With HSE06-D3(BJ)//r²SCAN+rVV10, we obtain for the etch step (*Si)(*SiH)2SiF + HF(g) + H2O(g) → (*SiH)2SiF2 + *SiH + H2O(g) (HF breaking the Si-Si back bond, with H2O as the proton's relay) on Si(110) with a single hydrogen atom chemisorbed on each first-layer silicon atom (simulation cell of 1.25 nm²) (remark: its k-points omit Γ, so the gap may be too wide) a calculated HOMO–LUMO gap of the thin slab before the step, including surface states of 2.51 eV, an energy of the highest occupied state of the initial slab, referenced to vacuum of -5.69 eV, a slab LUMO energy vs. vacuum before the reaction step of -3.18 eV, a calculated electronic gap of the thin product slab (surface states included, no gas-phase products present) of 2.55 eV, an E_HOMO of the reacted slab (E_vac = 0, any gas product removed) of -5.94 eV and a lowest unoccupied eigenvalue of the reacted slab, referenced to the vacuum level, with no gas-phase products present of -3.40 eV.